Calculated properties

LaAg2Sn2 (I4/mmm) by DFT (r2SCAN) => electronic density of states near the Fermi level (within about 0.2 eV) 0.253 states/eV per atom, Drude plasma energy ħω_p averaged over directions 3.907 eV, bare in-plane plasma frequency ωp,ab 4.116 eV, Drude ħω_p (c-axis component) 3.451 eV, (ρλ)_avg over directions 25.84 10⁻¹⁶ Ω m², product of resistivity and electron mean free path in the ab plane 25.00 10⁻¹⁶ Ω m²
NbAuAl (I4mm) by DFT (LDA) => volume 16.0 A^3/atom